rev-vdW-DF2 gives a Sb atom occupying a Ge lattice site (Sb_Ge) in CaGe2P2 [R-3m] (1 of 14 replaced) (remark: doubtful: it includes the strain energy of another functional's geometry) a substitution energy of 0.9 eV.